crystal & symmetry & system & functional & remark & result \\
\hline
cooperite (PtS) & - & Mo-for-Pt substitution, x_Mo = 25% & DFT (r2SCAN) & doubtful: the cells may differ in a second way, such as a distortion that only some of them made, so their differences needn't come from the stated change & mean distance from the doped site to its 4 nearest neighbours 2.381 Å; change in volume per atom -0.316 % \\
AgF$_{4}$K & I4/mcm & Hg-for-Ag substitution, 1/4 substitution & hybrid DFT (HSE06) & doubtful: two programs disagree under PBEsol & mean distance from the doped site to its 4 nearest neighbours 2.026 Å \\